Simulation summary

Within optB86b-vdW, a 5-layer stack of MoS2 in AbA CaC AcA CaC AcA stacking (bottom-up stacking notation, uppercase anions) (remark: not checked against measurements) is found to have a lattice constant (fixed at the monolayer value) of 3.161 Å, an interlayer binding energy E_b per interface of 25.31 meV Å⁻², an electrostatic potential offset between vacuum plateaus (top minus bottom) of 58.1 mV and a 2D electric polarization along the upward surface normal of 0.514 pC/m.
bilayer BN (0° twist, sliding from Ab Bc to Ab Ca) (compressed along the stacking direction at 0.5 GPa, stacking written bottom first, anions in caps) was studied in rev-vdW-DF2 (remark: not checked against measurements), where its lattice constant (fixed at the monolayer value) equals 2.509 Å, its electrostatic potential step change (top − bottom, in vacuum) equals -299.4 mV, its switchable P_2D (half the absolute change in vertical dipole per area) equals 1.325 pC/m, its single-layer 2D elastic constant C11 equals 290.0 N/m and its single-layer 2D elastic constant C12 equals 63.8 N/m.
5L WS2 (AbA BcB AbA BaB AbA) (bottom-up stacking notation, uppercase anions) was studied in optB86b-vdW (remark: not checked against measurements), where its lattice constant (fixed at the monolayer value) equals 3.168 Å, its interlayer binding energy E_b per interface equals 25.26 meV Å⁻², its electrostatic potential offset between vacuum plateaus (top minus bottom) equals 0.1 mV and its 2D electric polarization along the upward surface normal equals 0.001 pC/m.
parallel-stacked bilayer H-MoTe2 sliding from AbA BcB to AbA CaC (with +2% biaxial strain applied, stacking notation starts at the bottom, capitals mark anions) was studied in r2SCAN+rVV10 (remark: not checked against measurements), where its strained lattice constant a (fixed at the isolated layer's value at this strain) equals 3.607 Å, its electrostatic potential step change (top − bottom, in vacuum) equals 122.3 mV, its switchable P_2D (half the absolute change in vertical dipole per area) equals 0.541 pC/m, its binding energy between the layers equals 20.73 meV Å⁻², its potential energy barrier for sliding one layer over the other equals 20.56 meV per unit cell and its interlayer slip barrier per unit interface area equals 1.824 meV Å⁻².